First-principles data

Formula	System	Method	Remark	Result
dimerized Si(100)-(2×1) slab with one Si–OH and one Si–H bond per dimer (all Si–OH on the same side of the row)	gain peak (mostly the N-C stretch of CH2 bonded to C and N) in the infrared difference spectrum (after less before, reacting groups only, field normal to the surface, 20 cm-1 line width) of the step O-H* + Hf(NEtMe)4 → O-Hf(NEtMe)3* + HNEtMe, cell area 1.2 nm²	r2SCAN+rVV10	the product may have lower forms	wave number (harmonic) 1172 cm^-1
ferroelectric orthorhombic HfO₂	Ti_{Hf}-Hᵢ complex, charge 0, C1 symmetry, local vibrational mode: the highest of 3, mainly a stretch of O-H	PBEsol at r2SCAN's lattice	-	wave number within the harmonic approximation 3431 cm^-1